Simulation summary

We ran RPBE//rev-vdW-DF2 on the reaction SiH3OH* → SiH2OH* + H* on Mo(111) (remark: not checked against measurements) and found that its reaction energy (each species adsorbed separately) is -1.46 eV. We ran r²SCAN ΔSCF on r²SCAN+rVV10 geometries on an N atom (in C4H14HfN3; bonded to 2 H and Hf; accepting an H bond from O) of the adsorbed product of the step O-Hf(C5H5)(NMe2)2* + NH3 → O-Hf(NH2)(NMe2)2* + CpH (earlier: HfCp(NMe2)3 binds at O-H and loses NMe2 as HNMe2) on α-cristobalite SiO2(101) with 4.9 single silanols per nm² (coverage 0.61 per nm²) (remark: not checked against measurements; the product may have lower forms) and found that its core-level N 1s binding-energy shift (relative to N bonded to 3 H in gaseous NH3) is -2.10 eV, its initial-state part of the N 1s shift (relative to N bonded to 3 H in gaseous NH3) is 0.13 eV and its final-state (screening) part of the N 1s shift (relative to N bonded to 3 H in gaseous NH3) is -2.23 eV. When the gas-phase electron–HfHCl2 collision process yielding the HfCl2⁺ fragment ion, a neutral H atom and 2 free electrons is calculated with PBE0-D3(BJ)//ωB97X-D3(BJ) (remark: not checked against measurements), the thermochemical threshold energy at 0 K is 10.42 eV. We ran DD-PBE0 on oxygen vacancy (V_O) in amorphous indium gallium zinc oxide with In:Ga:Zn = 2:1:1 (remark: a learned potential made the glass; may be too deep; leaves out levels buried in the valence band; some of its traps are shallow in r2SCAN, and may ionise in a larger cell) and found that its standard deviation over sites of the filled Kohn-Sham defect level (charge 0) is 0.37 eV. We ran ωB97X-D3(BJ) on gaseous MoHCl4 (name: tetrachlorohydridomolybdenum) and found that its Mo-H distance is 1.639 Å, its shortest Mo-Cl distance (center to ligand) is 2.212 Å, its longest Mo-Cl distance (center to ligand) is 2.261 Å, its smallest Cl-Mo-Cl angle is 98 degrees, its largest Cl-Mo-Cl angle is 146 degrees and its smallest Cl-Mo-H angle is 73 degrees. We ran r2SCAN on Si3Ge in the P-4m2 structure with 1.04% substitution of Si by Al (3.8×10²⁰ cm⁻³) (ordered alloy, periodic array of neutral dopants, site beside 2 Si and 2 Ge, at the undoped r2SCAN lattice, site symmetry mm2, no spin-orbit coupling) (remark: not checked against measurements; another form is close in energy, and other methods may prefer it) and found that its energy of the conduction valley at 0.33 of the way from Γ to Z relative to the band edge (undoped host) is 0.189 eV and its change on doping in the energy of the conduction valley at 0.33 of the way from Γ to Z relative to the band edge is 0.002 eV. We ran scalar-relativistic Hartree-Fock on an isolated pair of neutral B and Ni atoms (lowest electronic state found, relative to the separate atoms) (remark: not checked against measurements) and found that its interaction energy (1.4 Å apart) is 4.010 eV. We ran PBEsol on rescaled r²SCAN geometries on a free-standing 0.74 nm thick (100) film of RhAl (Pm-3m) (5 atomic layers, both faces Al-terminated, 300 K, current along [010]) (remark: not checked against measurements; functionals differ widely on its moments) and found that its ballistic conductance per width (Fermi level shifted by -0.2 eV) is 5.54 G₀/nm, its ballistic conductance per width (Fermi level shifted by -0.1 eV) is 7.04 G₀/nm, its ballistic conductance per width (Fermi level shifted by +0.1 eV) is 9.21 G₀/nm and its ballistic conductance per width (Fermi level shifted by +0.2 eV) is 11.3 G₀/nm. We ran r2SCAN on an O atom (bonded to 2 Ga and 1 Zn; 1.92 Å from the defect) at interstitial H (charge +1; as a hydroxyl; nearest metals Zn at 2.4 Å, Zn at 2.6 Å, In at 2.7 Å, Ga at 3.0 Å and In at 3.0 Å) in amorphous phase of InGaZnO4 (270 K/ps quench) (remark: such values missed their lab check; a learned potential made the glass; includes a lasting rearrangement of the glass) and found that its quadrupole coupling C_Q of ¹⁷O is 3.97 MHz and its field-gradient asymmetry η is 0.26. We ran r²SCAN+rVV10 on the reaction Sn(acac)2* + F* + Hacac(g) → Sn(acac)3* + HF(g) at a top Sn atom (originally bonded to 5 O and 1 F) on fluorinated rutile SnO2(110), with 9.3 F per nm² (1.29 nm² cell) (remark: not checked against measurements; a state may be metastable; crowded by its periodic images; sensitive to the slab's thickness) and found that its reaction energy of the ligand's uptake is 0.85 eV. When the band of the Ge-H stretch of GeH3 bonded to Si (one mode per cell) at the reacting site after the step GeH4(g) → GeH3* + H* (at two bonded surface atoms (bare Si and bare Si)) on otherwise hydrogen-covered silicon (110) face (cell covering 1.3 square nanometres) is calculated with r²SCAN+rVV10 (remark: the product may have lower forms), the harmonic wavenumber is 2168 cm-1, the anharmonic wavenumber (Morse estimate) is 2090 cm-1 and the harmonic wavenumber with D in place of H is 1544 cm-1. We ran rev-vdW-DF2 on an ordered monolayer of the thiol C12H26S (R-SH → RS* + ½ H2, R = dodecyl) on bare Ag(111) (remark: this kind of calculation missed its lab check; without the metal adatoms that real thiolates bind) and found that its packing density with the lowest energy per molecule (out of 3.97, 4.63 and 5.56) is 4.63 molecules/nm². We ran B2GP-PLYP-D3(BJ)//ωB97X-D3(BJ) on the gas-phase dissociation Rh(Me-amd)(CO)2 → Rh(CO)2 + Me-amd (Me-amd: N,N'-dimethylacetamidinato) (remark: not checked against measurements) and found that its bond dissociation energy at 0 K is 4.14 eV. We ran HSE06-D3//r²SCAN+rVV10 on CHF3 precursor or reactant on a fluorinated hexagonal wurtzite ZnO(10-10) surface with 11.9 fluorine atoms per nm² (associative (non-dissociative) adsorption at 0.75 nm⁻²) (remark: not checked against measurements; the surface is metastable, as it has a lower form) and found that its adsorption energy (negative if bound) is -0.26 eV. When a Ga atom (neighbours O at 1.82, 1.90 and 1.91 Å; H at 1.58 Å; nearest metal Ga at 3.23 Å; 1.58 Å from the defect) at an O vacancy holding two H (charge 0; as two H on metals; the missing O was bonded to 3 Ga; nearest metals Ga at 1.9 Å, Ga at 2.0 Å, Ga at 2.4 Å, Ga at 3.3 Å and Ga at 3.4 Å) in amorphous Ga-Zn oxide (Ga:Zn = 2:1) is calculated with LAK ΔSCF on r²SCAN geometries (remark: not checked against measurements; a learned potential made the glass), the core-level Ga 2p binding-energy shift (relative to its element's mean in the defect-free film) is 0.37 eV. When Y-doped polar orthorhombic HfO2 (Pca2₁) with Y on 6.25% of cation sites and charge-compensating vacancies on 1.56% of O sites ((001) layer biaxially strained by +1%, one Hf30Y2O63 quasirandom cell, no configurational averaging) is calculated with PBEsol (remark: not checked against measurements), the lattice constant a is 5.293 Å, the lattice constant b is 5.083 Å and the lattice constant c is 5.039 Å.